[r²SCAN] WC in P-6m2, WC-type structure, in shear on (10-10) along [0001], other stresses relaxed: true shear stress τ at γ = 1.4% = 4.44 GPa, true shear stress τ at γ = 3.5% = 11.0 GPa, true shear stress τ at γ = 7% = 21.2 GPa, true shear stress τ at γ = 10.5% = 29.6 GPa, true shear stress τ at γ = 12.2% = 32.5 GPa, true shear stress τ at γ = 14% = 34.1 GPa
[GGA-PBEsol] magnesium fluoride (MgF2) in P42/mnm, no. 136, rutile-type, (110)[001] shear, all other stress components relaxed: true shear stress τ at γ = 21% = 9.37 GPa, true shear stress τ at γ = 24.5% = 9.82 GPa, true shear stress τ at γ = 26.2% = 9.74 GPa, true shear stress τ at γ = 28% = 9.44 GPa
[RPBE] ZrN in Fm-3m, in shear on (110) along [001], other stresses relaxed (remark: past the first instability in r2SCAN): true shear stress τ at γ = 35% = 44.4 GPa, true shear stress τ at γ = 38.5% = 46.7 GPa, true shear stress τ at γ = 40.2% = 47.4 GPa, true shear stress τ at γ = 42% = 47.1 GPa, true shear stress τ at γ = 45.5% = 44.9 GPa
[r²SCAN] boron arsenide (BAs) in F-43m, no. 216, under (001)[110] shear, all other stress components relaxed: true shear stress τ at γ = 1.4% = 2.19 GPa, true shear stress τ at γ = 3.5% = 5.46 GPa, true shear stress τ at γ = 7% = 10.7 GPa, true shear stress τ at γ = 10.5% = 15.8 GPa, true shear stress τ at γ = 14% = 20.3 GPa, true shear stress τ at γ = 17.5% = 24.2 GPa
[GGA-PBEsol] nickel (Ni) in Fm-3m, no. 225, under (110)[001] shear, all other stress components relaxed: true shear stress τ at γ = 1.4% = 2.11 GPa, true shear stress τ at γ = 3.5% = 5.23 GPa, true shear stress τ at γ = 7% = 10.3 GPa, true shear stress τ at γ = 10.5% = 15.0 GPa, true shear stress τ at γ = 14% = 19.4 GPa
[r2SCAN+rVV10] tungsten diselenide (WSe2) in P63/mmc, no. 194, 2H polytype, pure shear stress on the (0001) plane in the [2-1-10] direction: true shear stress τ at γ = 8.8% = 0.65 GPa, true shear stress τ at γ = 10.5% = 0.56 GPa
[RPBE] niobium trialuminide (NbAl3) in I4/mmm, no. 139, D0₂₂, (010)[100] shear, other stress components relaxed: true shear stress τ at γ = 1.4% = 1.82 GPa, true shear stress τ at γ = 3.5% = 4.53 GPa, true shear stress τ at γ = 7% = 8.87 GPa, true shear stress τ at γ = 10.5% = 12.8 GPa, true shear stress τ at γ = 14% = 16.2 GPa, true shear stress τ at γ = 17.5% = 19.1 GPa
[GGA-PBEsol] BeO in P63mc, wurtzite structure, in shear on (10-10) along [-12-10], other stresses relaxed: true shear stress τ at γ = 21% = 24.6 GPa, true shear stress τ at γ = 24.5% = 26.1 GPa, true shear stress τ at γ = 28% = 26.7 GPa, true shear stress τ at γ = 31.5% = 26.5 GPa, true shear stress τ at γ = 35% = 25.2 GPa
[RPBE] zirconium disilicide (ZrSi2) in Cmcm, no. 63, C49 structure, axes c < a < b, in shear on (010) along [100], other stresses relaxed: true shear stress τ at γ = 19.2% = 13.7 GPa, true shear stress τ at γ = 21% = 12.9 GPa
[RPBE] zinc oxide (ZnO) in P63mc, no. 186, WZ phase, relaxed shear along [1-100] on (0001), constant P = −2 GPa, τ and γ referenced to the hydrostatic state: true shear stress τ at γ = 1.4% = 0.54 GPa, true shear stress τ at γ = 3.5% = 1.33 GPa, true shear stress τ at γ = 7% = 2.62 GPa, true shear stress τ at γ = 10.5% = 3.84 GPa, true shear stress τ at γ = 14% = 4.97 GPa, true shear stress τ at γ = 17.5% = 5.99 GPa
[r²SCAN] AlSb in F-43m, in shear on (111) along [-1-12], other stresses relaxed: true shear stress τ at γ = 21% = 6.67 GPa, true shear stress τ at γ = 24.5% = 7.45 GPa, true shear stress τ at γ = 28% = 7.99 GPa, true shear stress τ at γ = 31.5% = 7.74 GPa
[GGA-PBEsol] TiO2 in P42/mnm, rutile-type structure, in shear on (001) along [010], other stresses relaxed (remark: past the first instability in r2SCAN): true shear stress τ at γ = 24.5% = 27.6 GPa, true shear stress τ at γ = 28% = 30.6 GPa, true shear stress τ at γ = 29.8% = 31.7 GPa, true shear stress τ at γ = 30.8% = 32.1 GPa, true shear stress τ at γ = 31.5% = 31.9 GPa, true shear stress τ at γ = 32.4% = 31.3 GPa
[r²SCAN] osmium (Os) in P63/mmc, no. 194, under (0001)[1-100] shear, all other stress components relaxed: true shear stress τ at γ = 1.4% = 3.86 GPa, true shear stress τ at γ = 3.5% = 9.51 GPa, true shear stress τ at γ = 7% = 17.9 GPa, true shear stress τ at γ = 10.5% = 23.8 GPa, true shear stress τ at γ = 12.2% = 24.9 GPa, true shear stress τ at γ = 14% = 24.0 GPa